Task: estimate the HSE06+D3(BJ) result for Sn3SSe5 in P3m1.
Answer: second-order elastic constant C13 17.71 GPa, second-order elastic constant C33 40.10 GPa, second-order elastic constant C44 13.54 GPa and ν_VRH 0.247